At the r2SCAN+rVV10 level, magnesium metaborate (MgB₂O₄) (#15) (remark: without LO-TO splitting) shows an ω_max(Γ) of 1147 cm⁻¹.